Computed values

According to rev-vdW-DF2//r2SCAN+rVV10, atomic O adsorbed on hydroxylated bixbyite Y2O3(111), with 3.1 bridging OH per nm² (0.52 adsorbates per nm²) (remark: not checked against measurements; a bond of the surface opens) has an adsorption energy E_ads (negative = exothermic) of -3.28 eV and an adsorption energy relative to ½ O2 of -0.20 eV.